Calculated properties

- vapor-phase conversion of BCl3 and SiH(CH3)3 into BHCl2 and SiCl(CH3)3 by exchange of ligands: ωB97X-D3(BJ) B-Cl distance (reacting bond in the first reactant) 1.74 Å, B-Cl Mayer bond order (reacting bond in the first reactant) 1.33, Hirshfeld charge on the B in the first reactant 0.16 e, Si-H distance (reacting bond in the second reactant) 1.49 Å, Si-H Mayer bond order (reacting bond in the second reactant) 0.94, Hirshfeld charge on the Si in the second reactant 0.36 e
- intermediate minimum on the potential energy surface for the gas-phase ligand exchange IrCl(CO)3 + BH3 → IrH(CO)3 + BH2Cl, singlet spin state, old bonds retained alongside the new: ωB97X-D3(BJ) B-Cl distance (bond that the reaction forms) 1.87 Å, B-Cl Mayer bond order (bond that the reaction forms) 0.96
- intermediate minimum on the potential energy surface for the gas-phase ligand exchange RhCl(PF3)2 + BH3 → RhH(PF3)2 + BH2Cl, singlet spin state, old bonds retained alongside the new: ωB97X-D3(BJ) B-Cl distance (bond that the reaction forms) 1.91 Å, B-Cl Mayer bond order (bond that the reaction forms) 0.78
- gaseous BCl(NMe2)2, name: chlorobis(dimethylamino)borane: ωB97X-D3(BJ) B-Cl distance 1.808 Å, B-N distance (center to ligand) 1.416 Å, Cl-B-N angle 118 degrees, N-B-N angle 125 degrees
- protonolysis reaction BCl3(g) + (CH3)2NNH2(g) → BCl2NHN(CH3)2(g) + HCl(g): ωB97X-D3(BJ) B-Cl distance (reacting bond in the first reactant) 1.74 Å, B-Cl Mayer bond order (reacting bond in the first reactant) 1.33, Hirshfeld charge on the B in the first reactant 0.16 e, H-N distance (reacting bond in the second reactant) 1.01 Å, H-N Mayer bond order (reacting bond in the second reactant) 0.99
- silyl-transfer reaction BCl3 + SiHCl3 → BCl2SiCl3 + HCl in the gas phase: ωB97X-D3(BJ) B-Cl distance (reacting bond in the first reactant) 1.74 Å, B-Cl Mayer bond order (reacting bond in the first reactant) 1.33, Hirshfeld charge on the B in the first reactant 0.16 e, H-Si distance (reacting bond in the second reactant) 1.47 Å, H-Si Mayer bond order (reacting bond in the second reactant) 0.94
- the reactant complex of the gas-phase protolysis BCl3 + NH3 → BCl2NH2 + HCl, singlet: ωB97X-D3(BJ) B-Cl distance (bond that the reaction breaks) 1.83 Å, B-Cl Mayer bond order (bond that the reaction breaks) 1.18, H-N distance (bond that the reaction breaks) 1.02 Å, H-N Mayer bond order (bond that the reaction breaks) 0.94, B-N distance (bond that the reaction forms) 1.62 Å, B-N Mayer bond order (bond that the reaction forms) 0.82
- intermediate minimum on the potential energy surface for the gas-phase ligand exchange CrO2Cl2 + BH3 → CrH(O)2Cl + BH2Cl, singlet spin state, old bonds retained alongside the new: ωB97X-D3(BJ) B-Cl distance (bond that the reaction forms) 1.88 Å, B-Cl Mayer bond order (bond that the reaction forms) 0.80